Computed values

AM05 predicts that the (100) Sc2Pd2Ga surface (Immm) (slab thickness = 4.3 Å) has a density of states within about 0.2 eV of the Fermi level of 0.832 states/eV per atom.
GGA-PBEsol predicts that Pd3Pt9Al4 (Amm2) has a reflectance at 589 nm of 60.35 %, a refractive index at 589 nm of 3.786, an extinction coefficient at 589 nm of 3.910, a refractive index at 193 nm of 1.841 and an extinction coefficient at 193 nm of 1.714.
PET-OMAD-S (machine-learned potential) predicts that zirconium-site hafnium (Hf_Zr) (site 1 of 3) in Zr5P2Se4 (C2/m) (on 1 of 15 sublattice sites) (remark: doubtful: it includes the strain energy of another functional's geometry) has a substitution energy of 0.51 eV.
GGA-PBEsol predicts that the (010) surface of RbTlCdSe2 (C2/m) (6.6 Å film) has a mean distance to the nearest neighbour of 2.806 Å, a distance between the film's outermost nuclei of 4.981 Å and a shortest distance between two atoms of 2.577 Å.
r²SCAN gives Ag substituting for Pt (next to 8 Ni and 4 Pt) in Co2Pt5Ni5 (C2/m) (1 in 15) a lattice constant a of 11.31 Å, a lattice constant b of 3.660 Å, a lattice constant c of 8.359 Å, a mean distance from the doped site to its 12 nearest neighbours of 2.681 Å and a change in volume per atom of 0.382 %.
rSCAN gives a neutral aluminum vacancy (V_Al) (site 3 of 4) in Al6PAs5 (Cm) (calculated in a cell of 36 atoms) (remark: doubtful: the moment doesn't fit the electron count, so bands are partly filled on this k-mesh) a calculated widest gap near the Fermi level of 1.304 eV and a calculated gap between filled and empty levels of 0.000 eV.
rev-vdW-DF2 predicts that zirconium-site titanium (Ti_Zr) in Zr2ZnN (R-3m) (on 1 of 14 sublattice sites) (remark: doubtful: it includes the strain energy of another functional's geometry) has a substitution energy of 0.02 eV.
r2SCAN+SOC predicts that the (001) UMoC2 surface (Pnma) (slab thickness = 11.0 Å) has a work function of 4.81 eV.
GGA-PBEsol predicts that a film, in (100) orientation, of IrB (thickness of about 8 Å, with substitution of the outermost Ir by Rh) has a mean distance to the nearest neighbour of 2.007 Å, a height between the outermost atoms of 7.050 Å and a distance from a replaced site to the nearest atom of the rest of the film of 2.041 Å.
r²SCAN predicts that a neutral selenium antisite on the indium site (Se_In) in a sheet of InSbSSe2 (calculated in a cell of 35 atoms) has a net spin moment of the cell of 1 μB and a largest spin moment on one atom of 0.221 μB.
vdW-DF2 gives Pb3CdSnTe5 (Cm) (remark: doubtful: it includes the strain energy of another functional's geometry) an energy of formation of -0.32 eV per atom.
HSE predicts that hafnium-site zirconium (Zr_Hf) in Hf2GaN (R-3m) (on 1 of 14 sublattice sites) (remark: doubtful: it includes the strain energy of another functional's geometry) has a substitution energy of -0.22 eV.